Calculated properties

We ran r²SCAN on monoclinic Ag3GeP7 in P2_1/m, monoclinic and found that its highest phonon frequency is 478 cm-1, its mean phonon frequency is 236 cm-1, its Debye temperature of the mean phonon frequency is 454 K, its widest phonon gap is 34 cm-1, its zero point energy is 44.0 meV/atom and its isochoric specific heat at 298 K is 0.391 J/(g K). We ran r²SCAN on Hf2N2S in P63/mmc (at 600 K) and found that its frequency below which heat is carried (50%) is 82 cm-1 and its frequency below which heat is carried (90%) is 193 cm-1. When monoclinic YBi3Cr4O12 in Pm, monoclinic is calculated with r2SCAN+U and HSE06 (remark: signs depend on the cell's orientation), the piezoelectric stress coefficient (e31) is -0.14 C/m², the piezoelectric stress coefficient (e32) is -0.27 C/m², the piezoelectric stress coefficient (e33) is -0.12 C/m² and the piezoelectric stress coefficient (e35) is 0.10 C/m². We ran r2SCAN+U on monoclinic GaMoO3 in C2/c, monoclinic (at 600 K) and found that its frequency below which heat is carried in 100 nm grains (50%) is 73 cm-1 and its frequency below which heat is carried in 100 nm grains (90%) is 217 cm-1. When HgC12N6H8Br2 in P-1 is calculated with r2SCAN+rVV10 and r2SCAN, the electron Frohlich coupling is 5.02, the electron polaron binding is 76 meV, the hole Frohlich coupling is 3.93, the hole polaron binding is 62 meV and the mean longitudinal polar phonon is 15 meV. We ran r²SCAN on fergusonite lanthanum niobate (at 300 K) and found that its frequency below which heat is carried (50%) is 74 cm-1 and its frequency below which heat is carried (90%) is 350 cm-1. When valence-band holes in trigonal erbium oxysulfide in P-3m1, trigonal is calculated with r2SCAN + spin-orbit coupling, the Seebeck coefficient at 300 K (doping 1e+18 per cm³) is 563 μV/K, the Seebeck coefficient at 300 K (doping 1e+19 per cm³) is 367 μV/K, the Seebeck coefficient at 300 K (doping 1e+20 per cm³) is 190 μV/K and the Seebeck coefficient at 300 K (doping 1e+21 per cm³) is 66 μV/K. We ran r2SCAN+rVV10 on NaCl-type calcium telluride and found that its rms displacement along one axis at 0 K (Ca) is 0.055 Å and its rms displacement along one axis at 0 K (Te) is 0.040 Å. When RbSb2 in C2/m (at 300 K) is calculated with r2SCAN+rVV10, the median speed (heat carriers along the worst direction) is 0.87 km/s and the median lifetime (heat carriers along the worst direction) is 7.7 ps. When orthorhombic SrMg2CrN4 in Pmn2_1, orthorhombic is calculated with HSE, the electronic permittivity is 5.18, the refractive index is 2.28, the birefringence is 0.044, the reflectance below the gap is 0.152 and the electronic polarisability is 15.2 Å³ per formula unit. When tetragonal AgCuIn2Se4 in I-42m, tetragonal is calculated with r2SCAN+rVV10, the nearest neighbours (Cu–Se) is 2.40 Å, the nearest neighbours (In–Se) is 2.61 Å and the nearest neighbours (Ag–Se) is 2.62 Å. We ran r2SCAN + spin-orbit coupling on Ca3GeN3 in R-3 (remark: The undoped crystal's own electrons and holes change the coefficient by 10 μV/K or more up to 10¹⁸ per cm³ at 600 K and up to 10¹⁹ at 900 K, and the second set's often at heavier doping and lower temperature too. Those values, of which some even have their sign reversed, hang on the gap, and on giving electrons and holes the same relaxation time. r2SCAN usually makes a gap too narrow. HSE06 gives these bands a gap of 1.26 eV) and found that its undoped conductivity over relaxation time (600 K) is 0.0037 ×10¹⁸ per Ω m s and its undoped conductivity over relaxation time (900 K) is 0.081 ×10¹⁸ per Ω m s. We ran HSE06 + spin-orbit coupling on Cd3Se2S in Cc and found that its undoped conductivity over relaxation time (900 K) is 0.00025 ×10¹⁸ per Ω m s. We ran r²SCAN on CuPt-ordered GaAs0.5P0.5 (at 600 K) and found that its lattice thermal conductivity (a) is 19 W/(m K), its lattice thermal conductivity (b) is 19 W/(m K) and its lattice thermal conductivity (c) is 17 W/(m K). When electrons in the conduction band of triclinic In5SnSb3Te in P1, triclinic is calculated with r2SCAN + spin-orbit coupling (remark: The undoped crystal's own electrons and holes change the coefficient by 10 μV/K or more up to 10¹⁸ per cm³ at 600 K and up to 10¹⁹ at 900 K, and the second set's often at heavier doping and lower temperature too. Those values hang on the gap, and on giving electrons and holes the same relaxation time. r2SCAN usually makes a gap too narrow. HSE06 gives these bands a gap of 0.12 eV), the Seebeck coefficient at 300 K (doping 1e+18 per cm³) is -70 μV/K and the Seebeck coefficient at 300 K (doping 1e+19 per cm³) is -32 μV/K. When valence-band holes in calcite-type gallium borate is calculated with HSE06 + spin-orbit coupling, the Seebeck coefficient at 600 K (doping 1e+18 per cm³) is 868 μV/K, the Seebeck coefficient at 600 K (doping 1e+19 per cm³) is 670 μV/K, the Seebeck coefficient at 600 K (doping 1e+20 per cm³) is 472 μV/K and the Seebeck coefficient at 600 K (doping 1e+21 per cm³) is 275 μV/K. When rhombohedral ordered MgTe0.5Se0.5 in R3m, rhombohedral is calculated with r2SCAN+rVV10 and r2SCAN, the elastic constant (C11) is 68.3 GPa, the elastic constant (C12) is 32.8 GPa, the elastic constant (C13) is 28.9 GPa, the elastic constant (C33) is 73.9 GPa, the elastic constant (C44) is 12.6 GPa and the elastic constant (C14) is -6.2 GPa. When valence-band holes in cubic Ba6HfO8 in Fm-3m, cubic is calculated with HSE06 + spin-orbit coupling, the highest power factor over relaxation time (300 K) is 26 ×10¹⁰ W/(m K² s), the highest power factor over relaxation time (600 K) is 44 ×10¹⁰ W/(m K² s) and the highest power factor over relaxation time (900 K) is 50 ×10¹⁰ W/(m K² s). When orthorhombic lithium thiophosphate in Pmn2_1, orthorhombic is calculated with r²SCAN, the mean phonon frequency (Li) is 319 cm-1, the mean phonon frequency (P) is 411 cm-1 and the mean phonon frequency (S) is 237 cm-1. When valence-band holes in hexagonal TmCuGe in P6_3/mmc, hexagonal is calculated with HSE, the Seebeck coefficient at 900 K (doping 1e+18 per cm³) is -28 μV/K, the Seebeck coefficient at 900 K (doping 1e+19 per cm³) is -28 μV/K, the Seebeck coefficient at 900 K (doping 1e+20 per cm³) is -27 μV/K and the Seebeck coefficient at 900 K (doping 1e+21 per cm³) is -16 μV/K. We ran HSE06 + spin-orbit coupling on valence-band holes in antifluorite magnesium stannide in Fm-3m, cubic and found that its highest power factor over relaxation time (300 K) is 6.6 ×10¹⁰ W/(m K² s), its highest power factor over relaxation time (600 K) is 24 ×10¹⁰ W/(m K² s) and its highest power factor over relaxation time (900 K) is 50 ×10¹⁰ W/(m K² s). When tetragonal Ba3NiON2 in P4/mmm, tetragonal is calculated with r²SCAN, the isochoric specific heat at 298 K is 0.303 J/(g K). When tetragonal TiP2S8 in P-4n2, tetragonal (at 300 K) is calculated with r2SCAN+rVV10, the frequency below which heat is carried (50%) is 39 cm-1 and the frequency below which heat is carried (90%) is 80 cm-1. When cubic ordered GaAs0.25P0.75 in P-43m, cubic is calculated with r²SCAN, the band gap's slope at 300 K is -0.33 meV/K, the band gap's zero point shift is -56 meV, the band gap's shift at 300 K is -123 meV, the band gap's change from 0 to 300 K is -67 meV and the mean electronic permittivity is 9.80.